Calculated properties

compound  symmetry  functional  remark  mixing energy relative to YScAu2Ga2 and LaScAu2Ga2 in the P-3m1 structure [meV atom⁻¹]
Ga4Au4Sc2YLa  C2/m, No. 12  DFT (LDA)  doubtful: it includes the strain energy of another functional's geometry  10.07